Computed values

hybrid DFT (HSE06) gives α-NaVO3 (C2/c) an enthalpy of formation of -2.39 eV per atom. In the lab, it shows a formation enthalpy of -1151 kJ/mol (298 K).

DFT (LDA) gives antimony at the manganese position in θ-manganese mononitride (substituted fraction x = 1/16) a density of electronic states g(E) within roughly 0.4 eV on either side of the Fermi level of 0.601 states/eV per atom, a spin polarisation of the electronic states near the Fermi level of -3.93 %, a M<sub>tot</sub> per cell of 2.67 μ_B and a largest single-site spin moment (m<sub>max</sub>) of 3.136 μ_B.